crystal & symmetry & case & theory & remark & result \\
\hline
Sc4HfRu & P4/mmm & (110) surface, 9.0 Å film & r2SCAN+SOC & - & density of states N(E) averaged over approximately E$_{F}$ ± 0.2 eV 1.157 states/eV per atom \\
Ta$_{2}$WGe$_{3}$Si$_{3}$ & C2 & - & PBEsol & - & density of states N(E) averaged over approximately E$_{F}$ ± 0.2 eV 0.281 states/eV per atom; G$_{VRH}$ 137.2 GPa; isotropic Young's modulus in the Voigt–Reuss–Hill (VRH) scheme 331.7 GPa; Hill-averaged Poisson ratio 0.209; longitudinal wave velocity of the polycrystalline aggregate 5.925 km s⁻¹; polycrystalline transverse sound velocity 3.594 km s⁻¹ \\
copper iron antimonide (CuFeSb) & - & (11$\bar{2}$0) slab, thickness ~8 Å, Pd replacing the outermost Cu atoms & HSE06 & - & calculated VBM–CBM gap 0.00 eV \\
cesium rhodium nickel sulfide (Cs$_{2}$Rh$_{2}$NiS$_{4}$) & Fmmm & (110) surface, 10.1-Å-thick slab & LDA & - & maximum site-projected spin moment 0.004 μB \\
intermetallic RuIr (001) & Pmma & 4.7-Å-thick slab & HSE06 & doubtful: it includes the strain energy of another functional's geometry & E$_{surf}$ 2.90 J/m2 \\
La2ScPt4Ga3 & P-4m2 & neutral Ga-on-Pt antisite (site 2 of 3), 30-atom cell, from the pure elements & BEEF-vdW & doubtful: it includes the strain energy of another functional's geometry & formation energy 0.93 eV \\
ordered CdSe$_{0.5}$Te$_{0.5}$ (110) & I$\bar{4}$2d & 6.7-Å-thick slab & HSE06 & - & electron affinity 3.69 eV \\
TaNb2W6Al3 & Immm & - & HSE06 & doubtful: it relaxed to a cell whose proportions differ from the given one's by over 8% & density of states N(E) averaged over approximately E$_{F}$ ± 0.4 eV 0.532 states/eV per atom; energy of mixing ΔE$_{mix}$ (reference states: TaW$_{2}$Al and NbW$_{2}$Al, both in space group Fm$\bar{3}$m) -5.338 meV per atom \\
indium aluminum phosphide (In$_{2}$AlP$_{3}$) & C222$_{1}$ & tin dopant on an indium site (Sn$_\text{In}$) (site 1 of 2), 1/8 substitution & LDA & doubtful: it includes the strain energy of another functional's geometry & substitution energy E$_{sub}$ 1.09 eV \\
CaLaPTe & R3m & - & r2SCAN & - & formation enthalpy -1.82 eV/atom \\
alpha-ZrCr$_{2}$ & - & neutral zirconium-on-chromium antisite defect (Zr$_\text{Cr}$), Cr-rich environment, 24 atoms per supercell & WC & doubtful: it includes the strain energy of another functional's geometry & formation energy 1.27 eV \\
Ba4SnF10 & I4/m & - & HSE06 & - & calculated direct band gap 6.178 eV \\
PbFCl-type TbOCl (100) & - & 3.9-Å-thick slab & HSE06 & - & maximum site-projected spin moment 5.866 μB \\
intermetallic PdAu$_{2}$Zn$_{6}$ & C2/m & - & PBEsol & - & lowest optical-branch frequency at the BZ center (negative for an imaginary mode) 69.61 cm⁻¹ \\
intermetallic SrAgIn$_{2}$Sn (100) & I4mm & 4.6-Å-thick slab & BEEF-vdW & - & work function φ 4.13 eV \\
manganese nitride (Mn$_{3}$N$_{2}$) & - & (101) slab, thickness ~11 Å, Cd replacing the outermost Mn atoms & HSE06 & - & calculated VBM–CBM gap 0.00 eV \\